First-principles data

r2SCAN+rVV10 predicts that La2InGaSe5 (Cmc21) has a distance to the next valence band of 0.00 eV. r2SCAN+rVV10 predicts that TmCdInCl6 (P-31c) has a distance to the next valence band of 0.36 eV. r2SCAN+rVV10 predicts that K3InAs2 (Ibam) has a distance to the next valence band of 0.00 eV. DFT (r2SCAN) predicts that CaHfO3 (Cmcm) has a distance to the next valence band of 0.00 eV. r2SCAN+rVV10 predicts that Rb3Ca2MgCl9 (P-3m1) has a distance to the next valence band of 0.00 eV. r2SCAN+rVV10 predicts that SeF (P1) has a distance to the next valence band of 0.45 eV. r2SCAN+rVV10 gives CsMgInCl6 (P312) a distance to the next valence band of 0.00 eV. DFT (r2SCAN) gives BaTi3Nb4O17 (Cmcm) a distance to the next valence band of 0.00 eV. DFT (r2SCAN) gives Ba4Ti3O10 (Fmm2) a distance to the next valence band of 0.00 eV. DFT (r2SCAN) gives InCrO4F (C2/m) a distance to the next valence band of 0.04 eV. DFT (r2SCAN) predicts that GaP2O6F (C2/c) has a distance to the next valence band of 0.04 eV. r2SCAN+rVV10 predicts that Fr2AuAsCl6 (Fm-3m) has a distance to the next valence band of 0.78 eV.